| crystal | system | method | remark | result |
|---|---|---|---|---|
| RuH(PF₃)₃* on Al-terminated RuAl(100) | - | rev-vdW-DF2 | - | net charge of the adsorbed species by Bader analysis -1.45 e; ΔΦ upon adsorption (1 adsorbate per 1.61 nm²) 0.79 eV; top harmonic vibrational frequency of the adsorbed species 1579 1/cm |
| AlN | hydrogen-on-nitrogen substitution (H_N), defects of charge +2 at 1 × 10²⁰ cm⁻³, no scattering by free electrons or holes | HSE06 (partly with r2SCAN force constants) + T-matrix and Boltzmann transport | the same calculation in r2SCAN missed its lab check on dopants that give free carriers; the defect's scattering is probably a little low | avg. phonon-defect scattering rate (ΔIFC only, f = 2 THz) 0.50 ns⁻¹; avg. phonon-defect scattering rate (ΔIFC only, f = 3 THz) 3.9 ns⁻¹; avg. phonon-defect scattering rate (ΔIFC only, f = 4 THz) 110 ns⁻¹; avg. phonon-defect scattering rate (ΔIFC only, f = 6 THz) 120 ns⁻¹; avg. phonon-defect scattering rate (ΔIFC only, f = 8 THz) 120 ns⁻¹; avg. phonon-defect scattering rate (ΔIFC only, f = 12 THz) 110 ns⁻¹ |
| GaN | phosphorus-on-gallium substitution (P_Ga), defects of charge +2 at 1 × 10²⁰ cm⁻³, no scattering by free electrons or holes | r2SCAN + T-matrix and Boltzmann transport | this method missed its lab check on dopants that give free carriers; the defect's scattering is probably a little low | avg. phonon-defect scattering rate (ΔIFC only, f = 1 THz) 0.010 ns⁻¹; avg. phonon-defect scattering rate (ΔIFC only, f = 1.5 THz) 0.060 ns⁻¹; avg. phonon-defect scattering rate (ΔIFC only, f = 2 THz) 0.23 ns⁻¹; avg. phonon-defect scattering rate (ΔIFC only, f = 3 THz) 1.9 ns⁻¹; avg. phonon-defect scattering rate (ΔIFC only, f = 4 THz) 13 ns⁻¹; avg. phonon-defect scattering rate (ΔIFC only, f = 6 THz) 61 ns⁻¹ |
| V_O in amorphous In-Ga-O (In:Ga = 1:2 at. ratio) | realization no. 8 of the 180-atom cell, electron chemical potential at the CBM, atomic reference ½O₂ | HSE06 (relaxed in HSE06) | a learned potential made the glass; not checked against measurements; corrected for the glass's own relaxation | lowest defect formation energy over all sites, charge state +2 2.12 eV |
| amorphous In-Ga-Zn oxide (In:Ga:Zn = 3:1:1) | O atom (bonded to 2 In, 1 Ga and 1 Zn; 3.16 Å from the defect) at interstitial H (charge -1; as a hydroxyl; nearest metals Zn at 2.3 Å, Zn at 2.4 Å, Ga at 2.5 Å, Ga at 2.6 Å and In at 2.6 Å) | HSE06 on r2SCAN geometries | such values missed their lab check; a learned potential made the glass; it may ionize in a larger cell; metals trap two of the electrons, and in HSE06 such forms are almost never as stable as charge +1 | ¹⁷O C_Q -2.22 MHz |
| hydroxylated monoclinic HfO2(001), with 7.6 bridging OH per nm² | band of the bend of OH bonded to two Hf (the highest in wavenumber of 3 such; 3 modes per cell) at the reacting site before the step O-H* + HfCl4 → O-HfCl3* + HCl, 1.1 nm² cell | DFT-PBEsol | not checked against measurements | per-cell infrared absorption intensity for light polarized normal to the surface 2.1 km/mol |
| Cu₂O(100) with 5.6 bridging OH/nm² (model of native copper oxide) | reaction [C4H9O3P]H* + Hf(NMe2)4 → [C4H9O3P]Hf(NMe2)3* + HNMe2 (Hf(NMe2)4 = tetrakis(dimethylamido)hafnium) at a full inhibitor layer of butylphosphonic acid (bound by BuPO3H2 + OH* → PC4H10O3* + H2O; 5.6 per nm²), at a gas pressure of 10 Pa, in a 1.43 nm² simulation cell | transition-state theory on rev-vdW-DF2//r2SCAN+rVV10 | not checked against measurements; from a constrained structure, not a true saddle; with estimated vibrations | kB T² d ln k/dT for the reaction from the adsorbed state at 250 °C 5.69 eV; log10[k(250 °C)/s⁻¹] for the adsorbed precursor state reacting -44.9; log10 of the reaction probability at 250 °C -60.4 |
| clean (111) surface of iridium | C atom (bonded to H and 2 C, and to Ir of the surface; one of 3 alike) of intact adsorbed pyridine, surface coverage 0.98 nm⁻² | RPBE ΔSCF on r2SCAN+rVV10 geometries | not checked against measurements | core-level C 1s binding-energy shift (relative to C bonded to H and 2 C in gaseous pyridine, 1.39 and 1.39 Å from its heavy neighbours, after adding the adsorbate-free surface's work function) -1.00 eV |
| the reaction SiCl2N(C(CH3)(NCH3))(CH3)* → SiClN(C(CH3)(NCH3))(CH3)* + Cl* on Si-terminated IrSi(011) (axes b < a < c) | - | r2SCAN+rVV10//rev-vdW-DF2 | not checked against measurements | reaction energy for separately adsorbed reactants and products -0.85 eV |
| reaction H₂O₂ + Si(GeH₃)₂(OSiH₃)₂ → H₂O + Si(GeH₃)(OGeH₃)(OSiH₃)₂ in aqueous solution | 1 mol dm⁻³ in pure water, undissociated forms, no explicit solvent | r2SCAN-D4/SMD//B3LYP-D4 | checked against only a few measurements | reaction Gibbs energy ΔrG at 25 °C -463.4 kJ/mol |
| Ca-Si co-doped wurtzite AlN with 8.33% Ca and 8.33% Si on the cation sites | stress-free, one Al₄₀Ca₄Si₄N₄₈ SQS, homogeneous ferroelectric reversal along the path through the layered-hexagonal nonpolar reference | DFT-PBEsol | not checked against measurements | polarization switching barrier 206.5 meV per formula unit; ΔE between final and initial polarization states, E_final − E_initial, with dopants kept on their original sites 1.9 meV per formula unit; spontaneous polarization Ps (half the switched charge along c) 131.7 μC cm⁻² |
| bare tungsten(110) | inhibitor layer of 1-hexyne (bound by BuCCH → C6H9* + ½ H2), supercell area 1.48 nm², surface density 0.7 molecules per nm² | r2SCAN+rVV10 | - | average C-W bond length to the surface 2.20 angstrom; mean qB of the largest adsorbed fragment of each molecule -1.51 e; difference in cell dipole moment, inhibited minus uninhibited surface (positive if its positive end points outward) 0.43 e Å |